Computed values

| Formula | Case | Theory | Remark | C_Q(⁷¹Ga) [MHz] |
|---|---|---|---|---|
| a-InGaZnO4 (cooling rate 270 K/ps) | Ga atom (bonded to 4 O at 1.84 to 1.91 Å), sample 2, generated by quenching, no defect introduced | r²SCAN with semicore states | such values missed their lab check; a learned potential made the glass; the sign means little, as η is near 1 | -19.6 |